| compound | symmetry | system | functional | remark | result |
|---|---|---|---|---|---|
| rhombohedral LaAlO3 | R-3c | N on O's site, charge -1 | DFT-r2SCAN | - | Bader charge of one O atom 3.6 Å from the defect center -1.56 e; Bader charge of one O atom 3.8 Å from the defect center -1.55 e |
| Si3Ge (P-4m2) doped with indium to 2.5×10²⁰ cm⁻³ (0.694% of the silicon sites) | - | ordered alloy, periodic array of neutral dopants, site beside 2 Si and 2 Ge, at the undoped r2SCAN lattice, site symmetry mm2, no spin-orbit coupling | LAK on r²SCAN geometries | not checked against measurements; another form is close in energy, and other methods may prefer it | shift on doping of the fourth-lowest level into which the valence band edge splits 0.141 eV; spectral weight of the fourth-lowest level into which the valence band edge splits 34 % |
| water-induced Si–Ge bond scission in aqueous Si(SiH3)2(OH)-GeH3 (a molecular model of SiGe) | - | pure water, 3 explicit water molecules added, direct reaction, no adduct formed | PBE0-D3(BJ)/SMD//B3LYP-D4 | this method missed its lab check | free energy of the pre-reaction complex with respect to the isolated reactants at 25 °C 5.5 kJ mol⁻¹; ΔG of the intermediate vs. separated reactants (bond broken, new group bound to the center, 25 °C) 73.4 kJ mol⁻¹; product-complex free energy at 25 °C, referenced to the free reactants -44.9 kJ mol⁻¹ |
| La3Ga | Pm-3m, #221 | geometry optimized at the r²SCAN level | r²SCAN + Boltzmann transport with a constant mean free path | this method missed its lab check; the lattice has imaginary phonons at 295 K in one or more functionals | ordinary RH at 295 K (low-field limit, negative if electron-like) -1.51 ×10⁻¹⁰ m³/C |